Computed values

crystal & space group & system & method & remark & result \\
\hline
ScV5 & Cmmm & at the lattice parameters of ScMo5 & PET-OMAD-S (machine-learned potential) & without LO-TO splitting & top optical phonon 231 cm-1 \\
As4Te4SeS & P2/m & - & DFT (LDA) & - & volume 25.0 Å³/atom \\